Computed values

We ran r2SCAN on Zn2PdTi3 in P4mm and found that its net magnetic moment μ is 0.0 μ_B/atom. When Zn2Na2O3 in P21/c is calculated with r2SCAN, the stiffness matrix element C46 is 6.0 GPa.